According to DD-PBE0 on HSE06 geometries, a complex of a N interstitial and a Si-for-Ga substitution (N_{i}–Si_{Ga}) in wurtzite GaN in P6_3mc (charge +1, spin 1/2, about Cs symmetry, nucleus: N with 1 N at 1.35 Å and 2 Ga at 1.90 Å, part of the defect and with the most spin) has a ¹⁴N Fermi contact hyperfine constant of 26.7 MHz, a nitrogen-14 anisotropic hyperfine parameter (A∥ − a)/2 of 34.8 MHz, a ¹⁴N nuclear quadrupole coupling constant of -3.47 MHz and a spin-up minus spin-down electron count in the atom's Voronoi cell of 0.659 electrons.

At the rev-vdW-DF2 level, OH on Al/Rh-terminated RhAl(110) with 6.9 preadsorbed Al(CH3) per nm² (lateral cell area: 1.01 nm²) (remark: the surface itself rearranges; the layer rearranges into a higher form than its reference, and a lower one may exist; an adsorbed state may be short-lived) shows a shortest O–Al bond length between adsorbate and surface of 1.77 Å and a length of the O–H bond in the adsorbed state of 0.97 Å.

At the PBEsol level, a Pd adatom on Ru(0001) (remark: the same calculation in r2SCAN+rVV10 missed its lab check on barriers) shows a lowest-barrier direction's hop activation energy of 0.163 eV.

At the r2SCAN level, an In atom (with a share of the trapped electrons; neighbours O at 2.23, 2.25, 2.32 and 2.40 Å; nearest metal Zn at 2.98 Å; 1.75 Å from the defect) at an O vacancy holding one H (charge -1; as H on metal; the missing O was bonded to 2 In and 2 Zn; nearest metals Zn at 1.5 Å, In at 1.7 Å, Zn at 2.1 Å, In at 2.5 Å and In at 3.5 Å) in amorphous 2:1:3 indium-gallium-zinc oxide (remark: not checked against measurements; a learned potential made the glass; it may ionize in a larger cell; metals trap two of the electrons, and in HSE06 such forms are almost never as stable as charge +1; without the cell's charged background, about 0.2 eV higher per unit of positive charge; with the core hole its sign may differ) shows an initial-state ΔBE(In 1s) vs. the In mean in the defect-free film of 0.19 eV and an In 1s BE shift (initial state only, same atom, defective minus pristine) of -0.23 eV.

According to rev-vdW-DF2, an ordered monolayer of the thiol C10H5F17S (R-SH → RS* + H*, R = 1H,1H,2H,2H-perfluorodecyl, H* on a surface anion) on bare rutile SnO2(110) (2.33 molecules per nm², 1 per cell) (remark: not checked against measurements; sensitive to the slab's thickness) has a reaction energy per molecule relative to the uncoated surface and gas-phase molecules (negative = favorable) of -2.56 eV and an area-normalized reaction energy with respect to the uncoated substrate and the vapor (negative values favorable) of -6.0 eV/nm².

At the binary-encounter-Bethe (BEB) theory on Hartree-Fock orbitals with an ωB97M-V threshold level, gaseous Ca(O2CH) (name: (formato)calcium) (remark: this method missed its lab check) shows a total electron ionization (EI) cross-section maximum of 8.29 Å².

At the LAK on r2SCAN geometries level, GaN (hexagonal, P63mc) with 6.25% Ti occupancy on the Ga site (2.7×10²¹ cm⁻³) (neutral dopant superlattice, lattice fixed at the undoped r2SCAN value, C_s site, without SOC) (remark: not checked against measurements) shows a computed undoped host band gap of 2.704 eV.

According to LAK ΔSCF on r2SCAN geometries, a hydroxyl's O at an O vacancy holding two H (charge +2) in amorphous Ga-Zn-O with Ga:Zn = 2:1 (remark: a learned potential made the glass; some sites include a lasting rearrangement of the glass) has an O 1s XPS BE shift variability between sites (1 SD, n = 8) of 0.49 eV.

At the optB88-vdW//rev-vdW-DF2 level, SiH2I2(ads) on NiSi2(111) (Si-term., 7.8 CO/nm² preadsorbed) (lateral cell area: 1.15 nm²) (remark: the same calculation in rev-vdW-DF2 missed its lab check on clean surfaces; the surface itself rearranges; the layer rearranges into a lower form than its reference; the layer has a lower arrangement that the search missed; the layer is metastable) shows a surface binding energy of the adsorbate, E_b (negative if bound) of -0.65 eV and a coverage-induced change in adsorption energy from the clean surface (positive if weaker) of -0.01 eV.

At the RPBE//rev-vdW-DF2 level, CH3F(ads) on HfN(100) with Hf/N termination (remark: the same calculation in rev-vdW-DF2 missed its lab check) shows a surface binding energy of the adsorbate, E_b (negative if bound) of -0.01 eV and an E_f [CH4(g)/HF(g)/H2(g) reference] of 1.20 eV.

According to TASK, a Ga vacancy near the interface of HfO2 on GaN(0001) (6.1 Å into the GaN from interface 1, the Ga face, (0001), of GaN against HfO2, at a site bonded to 4 N) (remark: one site in one model; the same calculation in HSE06 missed its lab check) has an ε(0/-1) − E_VBM, GaN of 0.81 eV.

At the r2SCAN level, a Ga atom (bonded to 4 O at 1.86 to 1.92 Å) in amorphous Ga-Zn-O with Ga:Zn = 1:2 (quenched structure 4, no defects) (remark: such values missed their lab check; a learned potential made the glass) shows a C_Q(⁷¹Ga) of 22.8 MHz and an EFG asymmetry parameter η of 0.48.

According to r2SCAN, a Si vacancy near the SiO2/Si(111) interface (4-fold Si-coordinated site in Si, 1.5 Å away from interface 2, E_F = E_V(Si), μ from elemental Si) (remark: one site in one model; includes a wider rearrangement of the stack; the carrier is trapped on other atoms nearby; not checked against measurements) has a formation energy, charge state -1 of 4.06 eV.

According to HSE06, the •Si≡O3 defect near the interface of SiO2 on Si-strained Si0.75Ge0.25(001) (3.6 Å into the amorphous SiO2 from interface 2, total charge 0, reaction: Si-H + NH3 → Si-NH2 + H2) (remark: one path at one site in one model; an end point may not be fully relaxed; the products have a lower arrangement; not checked against measurements) has an E_a,rev of 1.64 eV.

According to binary-encounter-Bethe (BEB) theory on G0W0 levels//ωB97X-D3(BJ), gaseous Co(tmeda) (name: (tetramethylethylenediamine)cobalt) (remark: not checked against measurements; a ground state's spin is unsure) has a total electron ionization (EI) cross-section maximum of 29.9 Å² and a position of the maximum in the electron ionisation cross-section of 74 eV.

According to PBEsol, the band of the antisymmetric N-H stretch of weakly hydrogen-bonded NH2 bonded to Si (one mode per cell) at the reacting site before the step N-H* + B2H6 → N-B2H5* + H2 on β-Si3N4(0001) with 6.0 NH2 and 6.0 NH per nm² (1.5 nm² cell) has a bond length averaged over the stretching bonds of 1.023 Å.

At the rev-vdW-DF2//r2SCAN+rVV10 level, initially bare hexagonal La2O3(0001), after adsorbing 0.8 HCl per nm² (1.20 nm² cell) shows a vacuum level shift relative to the unmodified surface, referenced to the electrostatic potential deep in the slab of 0.40 eV.

At the rev-vdW-DF2//r2SCAN+rVV10 level, the reaction Sc(PMe3)2* + 3 F* → Sc vacancy + ScF3(PMe3)2(g) at a top Sc atom (originally bonded to 6 F) on ScF3(100) surface at a six-coordinate site (A = 1.62 nm² per surface cell) (remark: not checked against measurements; a state may be metastable; includes a rearrangement of the surface; the vacancy's form may be peculiar to r2SCAN+rVV10) shows an energy required for desorption of the etch product of 3.23 eV.

At the G0W0@ωB97X-D3(BJ)//ωB97X-D3(BJ) level, gaseous Pd(O2CH)2 (name: bis(formato)palladium) (remark: not checked against measurements) shows a binding energy of occupied level 13, counted from the highest, with levels of like energy grouped of 16.7 eV, a binding energy of occupied level 14, counted from the highest, with levels of like energy grouped of 17.3 eV, a binding energy of occupied level 15, counted from the highest, with levels of like energy grouped of 17.8 eV, a binding energy of occupied level 16, counted from the highest, with levels of like energy grouped of 20.8 eV, a binding energy of occupied level 17, counted from the highest, with levels of like energy grouped of 21.1 eV and a binding energy of occupied level 18, counted from the highest, with levels of like energy grouped of 31.0 eV.

At the r2SCAN with half a core hole level, an O atom (neighbours Ga at 1.89 Å (which has 4 O), Ga at 1.91 Å (4 O), Ga at 2.01 Å (5 O); 1.68 Å from the defect) at an O vacancy (charge +2; the missing O was bonded to 3 Ga; nearest metals Ga at 1.6 Å, Ga at 2.0 Å, Ga at 2.1 Å, Ga at 3.6 Å and Ga at 3.6 Å) in amorphous form of Ga2O3 (1 eV broadening applied, energy calibrant: measured ZnO peak) (remark: such values missed their lab check; a learned potential made the glass; includes a lasting rearrangement of the glass) shows a leading-edge position of the O K-edge XAS at σ_abs = 0.25 Mb of 532.50 eV, an O K-edge XAS centroid (528–548 eV) of 538.84 eV, a photon energy of the 1st of 3 absorption maxima at the oxygen K edge of 536.6 eV, an E_peak (O K-edge XAS, 2nd of 3 peaks) of 540.9 eV and an energy position of peak 3 of 3 in the O K-edge absorption spectrum of 546.9 eV.

At the HSE06 level, interstitial N near the interface of Si4O5N2 on Si(001) (1.5 Å into the Si from interface 2, bonded to 3 Si at charge +1, bonded to 2 Si at charge -1, Fermi level at the VBM of Si, against N2 molecules) (remark: one site in one model; includes a wider rearrangement of the stack; its rebonding leaves an atom further out short of a bond; not checked against measurements) shows a formation energy, charge state 0 of 0.05 eV.

At the r2SCAN-D4/SMD//B3LYP-D4 with 12 explicit outer waters level, the formation of [Bi(C2H3O2)(OH)(H2O)4]⁺(aq) from [Bi(C2H3O2)(H2O)6]²⁺(aq) with release of H⁺ and H2O into solution (ligand, in any protonation state: acetate) (remark: the same calculation in ωB97M-V/SMD missed its lab check; the method's mean absolute error on like measurements is 2.6 log units; a structure keeps a stray imaginary mode) shows an acid dissociation constant (pKa) at 25 °C of 0.5.

At the PBEsol level, the Σ17(530)[001] STGB in diamond-cubic Ge (remark: not checked against measurements) shows a grain-boundary energy, γ_GB of 0.468 J/m^2.

According to RPBE//r2SCAN+rVV10, the reaction HCl(g) → Cl(surface) + 1/2 H2(g) on clean Ta(110) surface after uptake of 1.1 Cl atoms/nm² (A = 0.92 nm² per surface cell) (remark: r2SCAN+rVV10 missed its lab check) has an avg. reaction energy, zero to current coverage of -1.99 eV.

According to PBEsol ΔSCF on HSE06 geometries, a Ge atom (bonded to 2 Si at 2.45 to 2.46 Å and 1 Ge at 2.54 Å; 0.0 Å from the defect's centre; 0.7 Å into the Si0.25Ge0.75 from the interface) at a Ge dangling bond (backed by two Si and one Ge) (charge -1; 0.7 Å into the Si0.25Ge0.75 from the interface) in a stack of SiO2 on relaxed Si0.25Ge0.75(001) (remark: atoms' shifts narrowly missed their lab check; one small model of the interface; the alloy is an ordered stand-in) has a Ge 2p binding energy shift referenced to the average in the interior of defect-free Si0.25Ge0.75 of -1.01 eV, an initial-state Ge 2p CLS vs. the mean line of the defect-free Si0.25Ge0.75 interior of -1.18 eV and a screening part of ΔBE(Ge 2p) vs. avg. BE inside defect-free Si0.25Ge0.75 of 0.17 eV.

According to r2SCAN, an extra Ta atom in amorphous NbN (relaxed from the largest voids, mean over sites) (remark: a learned potential made the glass) has a Bader partial charge of tantalum at the transition state of the lowest-activation-energy hop of 1.51 e, an atoms-in-molecules (AIM) volume of Ta at the saddle of the easiest diffusion jump of 14.5 Å^3, a magnetic moment of Ta at the saddle point of the lowest-barrier hop of 0 μ_B and a nearest-neighbour distance of Ta at the saddle point of the lowest-barrier hop of 1.97 Å.

According to r2SCAN, Hf0.5Zr0.5O2:(La,W) in the polar Pca2₁ phase, on 6.25% and 3.12% of cation sites respectively (fully relaxed, one Zr15Hf14La2WO64 special quasirandom structure (SQS), single-domain, x_1 along the long axis and x_3 along P, with P referenced to fluorite) (remark: not checked against measurements) has a piezoelectric coefficient e33 of -1.76 C/m2, a piezoelectric coefficient e31 of -2.87 C/m2, a piezoelectric coefficient e32 of -1.94 C/m2, a piezoelectric coefficient e15 of -0.43 C/m2 and a piezoelectric coefficient e24 of 0.56 C/m2.

According to rev-vdW-DF2, the band of the antisymmetric C-H stretch of CH3 bonded to Si (6 modes per cell) at the reacting site after the step SiMe3(NMe2) → SiMe3* + NMe2* on dehydroxylated α-quartz SiO2(0001) with a siloxane-bridge termination (A_cell = 1.4 nm²) (remark: such values missed their lab check in r2SCAN+rVV10; the product may have lower forms) has an intensity-weighted band centre (harmonic) of 3016 1/cm.

According to HSE06 on r2SCAN geometries, a Ga atom (bonded to 4 O at 1.86 to 1.92 Å) in amorphous In-Ga-O with In:Ga = 1:5 (quenched structure 7, no defects) (remark: such values missed their lab check; a learned potential made the glass) has a C_Q(⁷¹Ga) of -24.1 MHz.

According to r2SCAN+rVV10//rev-vdW-DF2, the ALD surface step MoOCl3* + Zn* → MoOCl2* + ZnCl* on Mo(110) with 14.3 nm⁻² of preadsorbed Zn (lateral cell area: 1.12 nm²) (remark: the same calculation in rev-vdW-DF2 missed its lab check on clean surfaces' barriers; a lower minimum lies just before the saddle; the top lies below the separated reactants or products) has an activation barrier with respect to the separately adsorbed reactants of -0.07 eV.

According to optB88-vdW//rev-vdW-DF2, the elementary step SiH4(ads) + F(ads) → SiH3(ads) + HF(ads) on Si-terminated NbSi2(10-12) at a precoverage of 16.3 F nm⁻² (lateral cell area: 1.53 nm²) (remark: the same calculation in rev-vdW-DF2 missed its lab check on clean surfaces' barriers; the surface itself rearranges; the layer rearranges into a higher form than its reference, and a lower one may exist; the layer has a lower arrangement that the search missed; may include a further rebuilding of the surface; only an estimate, as no saddle converged) has a reverse activation barrier from the separately adsorbed products of 1.57 eV.

According to LAK on r2SCAN geometries, an O atom (bonded to 1 In and 2 Ga; 2.62 Å from the defect) at interstitial H (charge -1; as H on metal; nearest metals In at 1.8 Å, Ga at 2.0 Å, Zn at 2.0 Å, Ga at 2.8 Å and Ga at 3.1 Å) in amorphous 3:2:1 indium-gallium-zinc oxide (remark: such values missed their lab check; a learned potential made the glass; usually not the lowest form at this charge; the sign means little, as η is near 1) has a ¹⁷O C_Q of -4.14 MHz.